rev-vdW-DF2 gives cubic RbGeBr3 (Pm-3m) a volumetric mass density of 3.99 g cm⁻³ and an energy relative to competing phases of 25 meV/atom.
DFT (PBE) predicts that CuK₄As₂ (R-3m, rhombohedral) has a calculated E_g of 0.00 eV.